First-principles data

[DFT (PBE)] Ga2Al3As5 (space group R3m), (11-20) surface plane, 8.1 Å film: IP = 5.19 eV
[DFT (PBEsol)] WMo (space group P21/m), (001) surface plane, 10.3 Å film: work function Φ = 4.30 eV
[DFT (PBE)] fluorite-type PtAl2: N(E) within ~0.2 eV of EF = 0.393 states/eV per atom, Fermi velocity averaged over the Fermi surface = 9.894 10⁵ m/s
[WC] TiHfCN (space group P4/mmm), (110) surface plane, 6.7 Å film: N(E) within ~0.2 eV of EF = 0.314 states/eV per atom
[r2SCAN+rVV10] orthorhombic RuB2: N(E) within ~0.4 eV of EF = 0.228 states/eV per atom
[SevenNet-l3i5 (machine-learned potential)] V2TaNbO8 (space group C222): transverse acoustic velocity vT in polycrystalline form = 2.744 km/s, Debye temperature from elastic constants = 393.2 K
[PET-OMat-S (machine-learned potential)] orthorhombic RuTe2, (010) surface plane, 16.0 Å film: surface energy per unit area = 0.84 J m⁻²
[DFT-LDA] hP12-WB2, neutral tungsten vacancy, 48-atom cell, B-rich (remark: doubtful: it includes the strain energy of another functional's geometry): defect formation enthalpy ΔHf = 1.59 eV
[DFT (r2SCAN)] TiIrSi2 (space group P21/m) (remark: doubtful: it includes the strain energy of another functional's geometry): formation energy per atom = -0.63 eV/atom
[DFT (PBEsol)] VSi2, (0001)-oriented film, about 10 Å thick, with Mo for the outermost V (remark: doubtful): N(E) within ~0.2 eV of EF = 0.579 states/eV per atom
[DFT (PBE)] TiGeO4 (space group Cmmm), (010) surface plane, 9.8 Å film: mean nearest-neighbour distance = 1.899 Å, film thickness measured between the outermost atomic centers = 9.010 Å, minimum interatomic distance = 1.826 Å
[LAK] LuOF (space group R-3m), (0001) surface plane, 18.6 Å film (remark: doubtful: it includes the strain energy of another functional's geometry): surface energy per unit area = 1.15 J m⁻²
[optB86b-vdW] InGaSe2 (space group P63mc) (remark: doubtful: it includes the strain energy of another functional's geometry): formation energy per atom = -0.50 eV/atom
[hybrid DFT (HSE06)] Hg2SeTe (space group P3m1), (11-20) surface plane, 6.7 Å film: IP = 5.73 eV
[r2SCAN+rVV10] Pb2SSe (space group R-3m), (11-20) surface plane, 8.6 Å film: conduction band minimum below the vacuum level = 3.40 eV
[DFT (PBEsol)] MgZn2O3 (space group P3m1), neutral magnesium vacancy (site 2 of 2), 36-atom cell (remark: doubtful: the moment doesn't fit the electron count, so bands are partly filled on this k-mesh): net magnetic moment of the simulation cell (spin only) = 1.75 Bohr magnetons, largest local spin magnetic moment μ_spin = 0.291 Bohr magnetons
[DFT (PBE)] α-Ti2O3, (0001) surface plane, 7.0 Å film: mean nearest-neighbour distance = 1.927 Å, film thickness measured between the outermost atomic centers = 5.633 Å, minimum interatomic distance = 1.831 Å
[HSE06@PBE] MgZnSSe (space group P3m1), (11-20) surface plane, 16.1 Å film: computed energy gap = 3.13 eV
[HSE06@PBE] Cd2SeTe (space group R3m): computed electronic gap between occupied and empty levels = 1.020 eV
[PET-OMat-S (machine-learned potential)] ZrO2 (space group P42/nmc), Y substituting for Zr, 1 in 8: substitution energy E_sub = 2.10 eV
[DFT-LDA] ScGeBiTe4, neutral germanium on the tellurium site (next to 3 Bi and 3 Ge) in a sheet, 28-atom cell (remark: doubtful): work function Φ = 6.01 eV
[hybrid DFT (HSE06)] Sb2Te3 (space group R-3m), sheet, 1 layer: IP = 5.10 eV
[DFT (PBEsol)] K2NiAs2 (space group Cmcm): Hill shear modulus = 13.19 GPa, VRH-averaged elastic modulus E = 33.38 GPa, Hill-averaged Poisson ratio = 0.266, polycrystalline longitudinal sound velocity = 3.342 km/s, transverse acoustic velocity vT in polycrystalline form = 1.888 km/s, Debye temperature from elastic constants = 211.7 K
[DFT (PBEsol)] Ga6TeSe5, sheet (remark: doubtful): conduction band minimum below the vacuum level = 3.70 eV
[DFT (PBE)] SnGe2Si3N8 (space group C2), indium at the silicon position (site 2 of 2), 1 in 6 (remark: doubtful: the cell isn't fully relaxed): substitution energy E_sub = 4.48 eV
[DFT-LDA] CaCdSn2O6 (space group R3) (remark: doubtful: it includes the strain energy of another functional's geometry): energy relative to the composition-weighted average of CaSnO3 and CdSnO3 in their R-3 forms = -5.612 meV per atom
[DFT (PBEsol)] Si2CGe (space group P3m1), neutral carbon vacancy, under +2% of biaxial strain in the (0001) plane (on the ordered crystal's own axes), 36-atom cell, from the pure elements: defect formation enthalpy ΔHf = -1.01 eV
[MACE-MPA-0 (machine-learned potential)] TiN, (001) surface plane, 8.3 Å film: surface energy per unit area = 1.22 J m⁻²
[DFT-LDA] orthorhombic GeSe, two-dimensional (2D) nanosheet, 2 layers: cleavage energy = 0.46 J m⁻²
[DFT (PBEsol)] PtTe (space group R-3m), (10-11) surface plane, 13.5 Å film: N(E) within ~0.2 eV of EF = 0.545 states/eV per atom
[DFT (PBE)] rock-salt PbSe, (110) surface plane, 13.2 Å film: mean nearest-neighbour distance = 2.906 Å, film thickness measured between the outermost atomic centers = 11.01 Å, minimum interatomic distance = 2.886 Å
[DFT (PBEsol)] HfGeSi2O8 (space group Pmm2), neutral hydrogen at an interstitial site, 24-atom cell: largest displacement magnitude among host-lattice atoms = 0.182 Å